At the r²SCAN+rVV10//rev-vdW-DF2 level, the reaction MoCl* + H* → Mo* + HCl* on Mo/Si-terminated tetragonal MoSi2(110) (remark: this method puts whole depositions too far uphill) shows a reaction energy with each species adsorbed separately of 1.97 eV.

At the rev-vdW-DF2//r²SCAN+rVV10 level, the reaction Ru(EtCp)* + H2 → RuH(EtCp)* + H* (with that H on an atom that held the fragment) on methylated amorphous SiO2 (a model of SiOCH), with 2.8 Si-CH3 and 1.4 OH per nm², carrying the product of O-H* + Ru(EtCp)(dmpd) → O-Ru(EtCp)* + Hdmpd (1.45 nm² cell) (remark: not checked against measurements; one patch of a glass that a learned potential made; the precursor's own reaction is doubtful; the slab may have a lower form) shows a transition-state energy relative to the adsorbed state of 0.97 eV, a transition-state energy relative to the separated reactants of 0.55 eV and a ΔE_rxn (separated reactants → adsorbed products) of 0.50 eV.